Calculated properties

Compound; Symmetry; Case; Theory; Remark; Result
cubic Ta2CrFe; Fm-3m, cubic; copper incorporated on the iron sublattice, 1 in every 8 substituted; DFT-PBEsol; -; density of states N(E) averaged over approximately EF ± 0.4 eV 0.638 states/eV per atom
trigonal TiSi2 (titanium disilicide); P3212, trigonal; -; vdW-DF-cx; -; density of states N(E) averaged over approximately EF ± 0.4 eV 0.421 states/eV per atom
TiB; Pnma; Br substituting for B, 1 in 16; DFT (r2SCAN); -; density of states N(E) averaged over approximately EF ± 0.4 eV 0.457 states/eV per atom
tetragonal Mg2Sc3Hf; P4/mmm, tetragonal; -; DFT (r2SCAN); -; "density of states N(E) averaged over approximately EF ± 0.4 eV 0.999 states/eV per atom; GH 37.55 GPa; polycrystalline Young's modulus (Hill) 92.72 GPa; elastic modulus C11 121.2 GPa; elastic modulus C12 8.75 GPa; elastic modulus C13 47.29 GPa"
CdSn3Se4; R-3m; -; DFT (r2SCAN); -; "unit-cell parameter a 4.212 angstrom; c 40.96 angstrom; density 6.209 g cm⁻³; mean distance to the closest neighbouring atom 2.954 angstrom; minimum nearest-neighbour distance 2.883 angstrom"
Sc3Zr; P4/mmm; (110) surface, 9.0 Å film; DFT-PBEsol; -; density of states N(E) averaged over approximately EF ± 0.2 eV 1.845 states/eV per atom
rhombohedral Hg2SeTe; R3m, rhombohedral; silver incorporated on the mercury sublattice (next to 4 Te), 1 in every 16 substituted; DFT (LDA); doubtful: it includes the strain energy of another functional's geometry; energy of substitution 0.4 eV
Ta5Ru; P4/mmm; (110) surface, 11.3 Å film; hybrid DFT (HSE06); -; calculated E_gap 0.0 eV
rhombohedral Ba2IrNiZn6(11-20); R-3m, rhombohedral; 13.2 Å thin film; vdW-DF3-opt1; -; density of states N(E) averaged over approximately EF ± 0.2 eV 0.431 states/eV per atom
hexagonal BaTaSe3(10-10); P63/mmc, hexagonal; 6.1 Å thin film; MACE-MPA-0 (machine-learned potential); -; surface energy σ 0.2 J m⁻²
BaInP; Pnma; (100) surface, 15.2 Å film; DFT-PBEsol; -; density of states N(E) averaged over approximately EF ± 0.2 eV 0.433 states/eV per atom
monoclinic MoPAs; C2/m, monoclinic; neutral missing arsenic atom, 36-atom host supercell; hybrid DFT (HSE06); -; density of states N(E) averaged over approximately EF ± 0.4 eV 0.288 states/eV per atom
rhombohedral MgSc2Hf; R-3m, rhombohedral; neutral scandium-on-hafnium antisite, 36-atom host supercell; DFT (r2SCAN); -; density of states N(E) averaged over approximately EF ± 0.4 eV 1.128 states/eV per atom
rhombohedral Ca2PBr; R-3m, rhombohedral; -; DFT-PBEsol; -; cell volume per atom 26 Å³ per atom
monoclinic HfTaS2Se2; Cm, monoclinic; -; r2SCAN+SOC; doubtful: it includes the strain energy of another functional's geometry; ΔHf -1.3 eV atom⁻¹
fcc iron; Fm-3m, cubic; substitutional germanium, 1 in every 27 substituted; DFT (r2SCAN); -; "unit-cell parameter a 3.646 angstrom; mean distance between the dopant and its 12 nearest neighbours 2.571 angstrom; relative change in mean atomic volume -0.577 %"
triclinic Pb3Cd3S5Se; P1, triclinic; -; hybrid DFT (HSE06); -; "calculated largest gap near EF 1.550 eV; calculated energy of the lowest unoccupied state relative to the highest occupied state 1.550 eV"
monoclinic Be2HgZnS4(010); Cm, monoclinic; 9.2 Å thin film; HSEsol; -; ionization potential (IP) 6.5 eV
orthorhombic Ni4ZnO5(001); Immm, orthorhombic; 14.6 Å thin film; hybrid DFT (HSE06); "not the ground state; doubtful: it includes the strain energy of another functional's geometry"; surface energy σ 1.9 J m⁻²
orthorhombic Na2ZnGe2Se6; Fmmm, orthorhombic; arsenic incorporated on the selenium sublattice (2-fold site), 1 in every 24 substituted; hybrid DFT (HSE06); -; "unit-cell parameter a 11.22 angstrom; length of lattice vector b 11.21 angstrom; c 18.97 angstrom; mean distance between the dopant and its 2 nearest neighbours 2.443 angstrom; relative change in mean atomic volume 0.192 %"
monoclinic RuPd3Si3Ge; Pm, monoclinic; -; DFT (r2SCAN); -; "average bond length from Ge to its 8 closest atoms 2.585 angstrom; average bond length from Si to its 8 closest atoms 2.571 angstrom"
monoclinic Ag2In3; C2/m, monoclinic; -; hybrid DFT (HSE06); -; calculated E_gap 0.0 eV
rhombohedral TiCrC; R3m, rhombohedral; -; DFT-PBEsol; -; "density of states N(E) averaged over approximately EF ± 0.2 eV 0.856 states/eV per atom; average band velocity magnitude at EF 2.344 10⁵ m/s; elastic modulus C11 343.8 GPa; elastic modulus C12 101.0 GPa; elastic modulus C13 152.0 GPa; elastic modulus C33 283.4 GPa"
Mn3Ir2Pt10Ga; P4mm; middle pair; DFT (LDA); -; "density of states N(E) averaged over approximately EF ± 0.4 eV 0.839 states/eV per atom; spin polarization around the Fermi energy 34.71 %; cell spin magnetic moment 11.23 Bohr magnetons; maximum site-projected spin moment 3.593 Bohr magnetons"
tetragonal FePt2(001); I41/amd, tetragonal; 23.0 Å thin film; HISS; -; calculated E_gap 0.0 eV
tetragonal LaCu2Zn2; I4/mmm, tetragonal; neutral missing zinc atom, vs. pure elements, 25 atoms/cell; DFT-PBEsol; -; formation energy E_f 1.2 eV
CaCu2GaGe; Imm2; (100) surface, 12.0 Å film; HSE03; doubtful: it includes the strain energy of another functional's geometry; surface energy σ 1.0 J m⁻²
trigonal PbZnSeTe; P3m1, trigonal; sheet, 1-layer; SOGGA; doubtful; ionization potential (IP) 5.6 eV
tetragonal HgMoIr2; P4/mmm, tetragonal; -; DFT (r2SCAN); -; cell volume per atom 16 Å³ per atom
rhombohedral Rh6Al6SiGe2; R-3, rhombohedral; -; DFT (r2SCAN); -; cell volume per atom 15 Å³ per atom
tetragonal Mn2FeCoAl2; P4mm, tetragonal; -; RPA@PBEsol; doubtful: it includes the strain energy of another functional's geometry; mixing enthalpy with respect to P4/nmm MnFeAl and P4/nmm MnCoAl -24.13 meV per atom
tetragonal CeAu4Zn2(100); I4/mmm, tetragonal; 10.4 Å thin film; DFT (r2SCAN); -; magnetization M 0.1 Bohr magnetons per atom